HSE06 on r²SCAN geometries gives 4H-SiC (P63mc) with Be on 1.56% of the C sites (7.6×10²⁰ cm⁻³) (periodic array of neutral dopants, site beside 4 Si (quasi-cubic), at the undoped r2SCAN lattice, site symmetry 3m, no spin-orbit coupling) (remark: not checked against measurements) a calculated bandgap of the undoped material of 3.136 eV.